Simulation summary

compound	space group	system	functional	calculated VBM–CBM gap [eV]
Bi1 O8 Sb1 V2	P422	-	HSE06 hybrid DFT	1.52
ordered Cd₀.₅Zn₀.₅O	Pmn2₁	(100) facet, t_film = 6.8 Å	HSE06@PBE	2.41